Calculated properties

At the DFT-r2SCAN level, ZnO (P63mc) with La on 1.39% of the Zn sites (5.9×10²⁰ cm⁻³) (periodic array of neutral dopants, at the undoped r2SCAN lattice, no spin-orbit coupling) (remark: not checked against measurements) shows an EF − E_CBM of 0.852 eV.

According to PBEsol on r2SCAN+rVV10 geometries, a slab of hexagonal wurtzite Zn0.67Mg0.33O(0001) in contact on both sides with the N-terminated surface of short-circuited MoN(0001) electrodes (thickness 8 cation layers, zigzag-chain ordering of the minority cation, MoN in the NiAs structure strained to the film's in-plane lattice, single domain, abrupt interfaces) (remark: not checked against measurements; an electrode reconstructed; carriers spilled into the film in r2SCAN+rVV10, so barriers and fields reflect a pinned band edge, not the interface) has a normal component of the electric field within the film (negative if directed against the polarisation) of -2.9 MV/cm.

According to r2SCAN on HSE06 geometries, Ba on Hf's site next to interstitial H in monoclinic HfO2 [P21/c] (charge 0, spin 1/2, about C1 symmetry, nucleus: Hf with 7 O at 1.98 to 2.35 Å, 2.28 Å from the atom with the most spin) (remark: this charge is never the stable one) has a Voronoi atomic spin population ρ of -0.011 electrons.

According to binary-encounter-Bethe (BEB) theory on G0W0 levels//ωB97X-D3(BJ), gaseous Sb(SH) (name: (sulfanyl)antimony) (remark: not checked against measurements) has a total EI cross section (10 eV) of 0.563 Å², a total EI cross section (12 eV) of 1.66 Å², a total EI cross section (15 eV) of 3.41 Å², a total EI cross section (20 eV) of 5.84 Å², a total EI cross section (30 eV) of 8.52 Å² and a total EI cross section (50 eV) of 9.78 Å².

At the B3LYP-D4/C-PCM level, the fourth transition state in the aqueous cleavage of the Si-O bond of SiF3-OSi(OH)3 (a cluster model of SiO2) by F⁻ (4 further explicit waters, etchant at 1 mol/L, associative path; at this point: H transfer) shows an internuclear distance of the scissile Si–O bond to the leaving group of 1.880 Å and a magnitude of the imaginary vibrational frequency of 576 cm^-1.

According to DD-PBE0 on HSE06 geometries, Sc on Mg's site next to a vacancy of Mg in MgO [Fm-3m] (charge +2, spin 3/2, about C2v symmetry, nucleus: Sc with 6 O at 2.05 to 2.17 Å, part of the defect, 3.57 Å from the atom with the most spin) (remark: not checked against measurements) has an e²qQ/h of ⁴⁵Sc of 6.77 MHz.

According to optB88-vdW//rev-vdW-DF2, ring fragment cyclo[C(CH3)(SiH3)CHCHCHCH] on Si-terminated ZrSi2(021), axes c < a < b (remark: the same calculation in rev-vdW-DF2 missed its lab check) has an adsorption energy, with more negative values meaning stronger binding of -1.18 eV and a ΔEf (vs. CH4(g), SiH4(g), H2(g)) of 5.40 eV.

According to LAK on r2SCAN geometries, an O atom (bonded to 2 In and 1 Ga; 3.28 Å from the defect) at an O vacancy with one H 2.9 Å away (charge -1; as H on metal; the missing O was bonded to 3 In; the metals nearest to the vacant site are In at 1.9 Å, In at 1.9 Å, In at 2.0 Å, Zn at 2.9 Å and Ga at 3.5 Å) in a-InGaZnO4 obtained at a quenching rate of 3 K ps⁻¹ (remark: such values missed their lab check; a learned potential made the glass; metals trap two of the electrons, and in HSE06 such forms are almost never as stable as charge +1; includes a lasting rearrangement of the glass) has a ¹⁷O NMR quadrupolar coupling parameter C_Q of 4.96 MHz.

According to rev-vdW-DF2, HN(CH3)2* on ScSi(010) (Sc/Si termination, cell with c < a < b) (remark: this method missed its lab check on binding energies) has a harmonic Gibbs free energy of adsorption at 10 Pa and 200 °C of 0.05 eV, a harmonic Gibbs free energy of adsorption at 10 Pa and 300 °C of 0.29 eV and a harmonic Gibbs free energy of adsorption at 10 Pa and 400 °C of 0.53 eV.

According to HISS, the point defect Al_Ge in rutile germanium(IV) oxide [P42/mnm, No. 136] (total magnetic moment 1 μB for q = 0 and 0 μB for q = -1) (remark: from an extrapolated curve; such barriers missed their lab check, and real ones can be far lower) has an electron capture barrier from Marcus theory (initial charge state 0) of 1.18 eV, a classical thermal barrier for hole capture from the 1D configuration-coordinate model, starting charge state -1 of 0.07 eV and an activation barrier for capture of a hole at charge -1, Marcus model of 0.07 eV.

At the harmonic transition-state theory on optB88-vdW//rev-vdW-DF2 level, the reaction RuCp2* → Ru(Cp)* + (Cp)* on Al-terminated RuAl(100) precovered with 16.1 H per nm² (1.61 nm² cell) (remark: the same calculation in rev-vdW-DF2 missed its lab check on clean surfaces' barriers; the saddle is mainly another motion than the bond's breaking; may be too fast, as any rise to the separated fragments isn't counted) shows a log₁₀ of the forward rate constant kf (s⁻¹) at 200 °C of -0.6, a log₁₀ of the forward rate constant kf (s⁻¹) at 300 °C of 1.6 and a log₁₀ of the forward rate constant kf (s⁻¹) at 400 °C of 3.2.

According to PBEsol on HSE06 geometries, the N_O-Ga_In complex in bixbyite diindium trioxide [Ia-3, No. 206] (charge +2, spin 1/2, on the In site with 6 O at a mean 2.19 Å, about C1 symmetry, nucleus: Ga with 4 O at 1.91 to 2.05 Å and 1 N at 1.92 Å, part of the defect, 1.92 Å from the atom with the most spin) has an e²qQ/h for ⁶⁹Ga of 16.1 MHz and a Voronoi atomic spin population ρ of 0.002 electrons.

At the DFT-r2SCAN level, an O atom (bonded to 3 In; 2.05 Å from the defect) at an O vacancy holding two H (charge +2; as one H on metal and a hydroxyl; the missing O was bonded to 2 In and 2 Ga; nearest metals Ga at 1.8 Å, In at 2.4 Å, Ga at 2.4 Å, In at 2.4 Å and Ga at 3.4 Å) in amorphous indium gallium oxide with an atomic In:Ga ratio of 3:1 (remark: not checked against measurements; a learned potential made the glass; without the cell's charged background, about 0.2 eV higher per unit of positive charge; with the core hole its sign may differ) shows an O 1s binding energy shift in the initial-state approximation, relative to the O mean in the pristine film of -0.05 eV and an initial-state O 1s core-level binding energy shift relative to the same atom in the defect-free structure of 0.40 eV.

At the RPBE//rev-vdW-DF2 level, AlH3(N(CH3)3) adsorbed on Ir(111) precovered with 3.1 acac per nm² (1.61 nm² cell, acac: acetylacetonate) (remark: the same calculation in rev-vdW-DF2 missed its lab check on clean surfaces; a bond is so stretched that an adsorbate may be little more than its pieces; the layer rearranges into a higher form than its reference, and a lower one may exist; an adsorbed state may be short-lived; it may split as it lands; the layer has a lower arrangement that the search missed; the search may have missed a lower arrangement of the layer; the clean surface's cell may differ in width) shows a ΔΔE_ads vs. clean surface (positive = weaker binding) of 2.12 eV.

According to ωB97X-D3(BJ), the oxidative addition reaction Co(CH2CHCH2)(CO)2 + CH4 → CoH(CH2CHCH2)(CH3)(CO)2 in the gas phase has a Co Hirshfeld charge (first reactant) of -0.01 e, a length of the carbon–hydrogen bond that reacts in the second reactant of 1.10 Å, a MBO of the reacting C–H bond in reactant 2 of 1.00 and a Hirshfeld (stockholder) charge of carbon in the second reactant of -0.17 e.

At the LAK on r2SCAN geometries level, a Zn atom (bonded to 4 O at 1.87 to 2.12 Å) in amorphous gallium zinc oxide with an atomic Ga:Zn ratio of 1:5 (pristine, quenched model 7) (remark: such values missed their lab check; a learned potential made the glass) shows a ⁶⁷Zn NMR quadrupolar coupling parameter C_Q of 25.6 MHz.

According to PBEsol ΔSCF on r2SCAN+rVV10 geometries, an O atom (in Cl2MoO; bonded to Mo, and to Si and Ti of the surface) of reacted MoOCl4 (split into Cl2Mo (on Si and Ti), O (on Si and Ti) and 2 × Cl (on Ti)) on clean C54 TiSi2(001) surface (adsorbed at an areal density of 0.64/nm²) (remark: its lab check passed, but had no case like this; the thin slab distorts; the surface is metastable, as it has a lower form; other products may be lower) has an O 1s binding energy (referenced to the Fermi level, calibrated to one measured line) of 530.45 eV.

According to DFT-PBEsol, the band of the antisymmetric C-H stretch of CH3 bonded to O (4 modes per cell) at the reacting site after the step O-H* + SiPh(OMe)3 → O-SiPh(OMe)2* + MeOH on hydroxylated α-Al2O3(0001), with 15.3 bridging OH per nm² (1.4 nm² cell) (remark: the product may have lower forms) has a mean bond distance of the stretching bonds of 1.105 Å.

According to LAK on r2SCAN geometries, Zn-doped Ge (Fd-3m, 6.8×10²⁰ cm⁻³, 1.56 at.% substitutional Zn) (neutral dopants on a regular lattice, r2SCAN cell of the dopant-free crystal, SOC off, L valley used for the CBM) (remark: not checked against measurements) has a band velocity at the Fermi surface normalized to the undoped band's (corrected for the dopant array's band folding) of 0.98, an unfolded-band spectral weight at kF of 70 %, a fraction of the band's weight on zinc at the Fermi surface of 6.8 % and a band weight on replaced host atom (undoped, at FS) of 1.6 %.

At the DFT-r2SCAN level, InN:S (P63mc, [S] = 2.0×10²¹ cm⁻³, 6.25% of N sites) (neutral dopants arranged periodically, fixed undoped r2SCAN cell, without spin-orbit interaction) (remark: not checked against measurements) shows a shift of the valence band maximum on doping, referenced to the host atomic cores of -0.080 eV, a Bloch spectral weight of the VB edge of 92 % and a percentage contribution of sulfur to the valence band maximum (VBM) of 1.3 %.

According to DFT-r2SCAN, dissolved Re in TaSi2 [P6222] (rich limits set by the pure elements or spontaneous vacancies, ignoring other compounds) (remark: not checked against measurements) has an activation energy for interstitial diffusion at equilibrium under Ta-rich conditions, referenced to the most stable site of 5.21 eV and an activation energy for interstitial diffusion at equilibrium under Si-rich conditions, referenced to the most stable site of 6.59 eV.

According to r2SCAN+rVV10, the band of the antisymmetric Co-C stretch of CH bonded to two C and Co (one mode per cell) at the reacting site after the step CoCp(CO)2 → Co(C5H5)(CO)* + CO* on bare molybdenum (110) substrate (cell area 1.1 nm²) (remark: such values missed their lab check in r2SCAN+rVV10; the product may have lower forms) has an ω_harm of 364 cm^-1 and a harmonic wavenumber ν̃ of the deuterated analogue (D instead of H) of 345 cm^-1.

According to DFT-HSE06, the point defect As_i in monoclinic ordered Sc0.125Al0.875N [Cm, No. 8] (alloy with ordered site occupancies) (remark: a lower state may be missing; not converged with the cell's size; this method missed its lab check on levels) has a zero-phonon line (ZPL) for hole capture at q = -1 of 3.11 eV, a Franck–Condon relaxation energy on hole trapping by the -1 charge state of 0.65 eV, an average phonon energy for hole capture in charge state -1 of 73 meV, a Huang–Rhys factor (lower bound) for hole capture in the -1 charge state of 8.8, a classical barrier ΔEb for non-radiative hole capture in the -1 charge state of 2.34 eV and a vertical emission energy for radiative hole capture by the -1 state of 2.46 eV.

According to r2SCAN on r2SCAN+rVV10 geometries, the reaction Si-O + H2S → Si-SH + H-O of one molecule with one Si-O bond in a-SiO2 (1 OH per 6 Si, Si36O75H6 supercell) (for the bond with the lowest-energy transition state found) (remark: barely checked against measurements; the glass is a bond-switching model; probably about 0.2 eV too low, to judge by coupled cluster on molecules) has an E_act with respect to the molecule's most favorable state next to the bond of 1.37 eV.

At the B3LYP-D4/C-PCM level, the first transition state in the aqueous cleavage of the Si-O bond of Si(CH3)2(OH)-OSiH3 (a cluster model of a low-k organosilicate) by OH⁻ with N(CH3)4⁺ (3 further explicit waters, etchant at 1 mol/L, its parts already together, associative path; at this point: Si-O forms) shows an internuclear distance of the scissile Si–O bond to the leaving group of 1.707 Å, a magnitude of the imaginary vibrational frequency of 109 cm^-1, a silicon–oxygen separation along the forming bond of 2.493 Å and an attack angle relative to the bond to the leaving group of 173 °.

At the DFT-r2SCAN level, an O atom (of a hydroxyl; neighbours Zn at 1.94 Å (which has 4 O), In at 2.14 Å (5 O); H at 0.976 Å; 0.98 Å from the defect) at interstitial H (charge -1; as a hydroxyl; nearest metals Zn at 2.3 Å, In at 2.5 Å, Ga at 2.8 Å, In at 3.0 Å and Zn at 3.2 Å) in a-InGaZnO (In:Ga:Zn = 5:1:6) (remark: not checked against measurements; a learned potential made the glass; it may ionize in a larger cell; metals trap two of the electrons, and in HSE06 such forms are almost never as stable as charge +1; includes a lasting rearrangement of the glass; without the cell's charged background, about 0.2 eV higher per unit of positive charge; with the core hole its sign may differ) shows an O 1s binding energy shift in the initial-state approximation, relative to the O mean in the pristine film of 0.46 eV and an initial-state O 1s core-level binding energy shift relative to the same atom in the defect-free structure of 0.41 eV.

At the DFT-HSE06 level, F on O's site next to Si on Hf's site in HfSiO4 [I41/amd] (in its lowest form at each charge) (remark: not checked against measurements) shows a trace of the relaxation volume tensor for q = -1, EF at the VBM of 9.0 Å3, a relaxation volume of the defect with charge -1, electron chemical potential at the CBM of 5.0 Å3, a dE_f/dε_∥ ((001) biaxial strain, tension positive, charge state -1, EF = E_VBM) of -141 meV/%, a rate of change of the formation energy with uniaxial-stress tensile strain along [100], q = -1, Fermi energy at the valence band edge, lowest value over orientations of -74 meV/% and a maximum strain derivative of the defect formation energy over orientations, uniaxial tension along [100], charge state -1, Fermi level at the VBM of -60 meV/%.

According to ωB97M-V//ωB97X-D3(BJ), gaseous W(C2H5)Br4 has a multiplicity of the most stable spin state of 2.

At the PBEsol on r2SCAN geometries level, amorphous TiSi2O6 with one added Li atom (charge state +1, EF at midgap, averaged over the lowest-energy site of each cell) (remark: not checked against measurements; a learned potential made the glass) shows an insertion energy relative to bulk Li of -3.01 eV and a solution energy relative to a free Li atom of -4.69 eV.

At the PBEsol ΔSCF on r2SCAN+rVV10 geometries level, an N atom (bonded to 2 C and Hf; one of 2 alike) of intact adsorbed Hf(NMe2)4 on bare GaAs(110) (coverage 0.74 per nm²) (remark: its lab check passed, but had no case like this) shows a N 1s binding energy (referenced to the vacuum level of the adsorbate-free surface, calibrated to one measured line) of 403.30 eV.

According to RPBE//rev-vdW-DF2, the reaction Pt(Cp)* + O* → Pt(cyclo[CCHCHCHCH])* + OH* on Pt(111) (remark: this method puts whole depositions too far uphill; an adsorbate's ring lies on the surface, and has nearly left its metal) has a ΔrE for separately adsorbed species of 0.93 eV.

At the ωB97X-D3(BJ) level, the gas-phase addition Ta((CH3)3CN)(N(CH3)2)3 + BCl3 -> Ta(BCl2NC(CH3)3)(N(CH3)2)3Cl (remark: a species has a lower, rearranged form) shows a B–Cl distance in the product (broken bond) of 3.58 Å, a MBO(B···Cl) for the cleaved bond in the product of 0.00, a new Ta–Cl bond length in the product of 2.44 Å, a MBO(Ta–Cl) for the new bond in the product of 0.96, a new B–N bond length in the product of 1.36 Å and a MBO(B–N) for the new bond in the product of 1.61.